Calculated properties

PBE gives the (11-20) surface plane of Si<sub>3</sub>CGe<sub>2</sub> (#156) (d<sub>slab</sub> = 7.3 Å) an electron work function of 4.65 eV.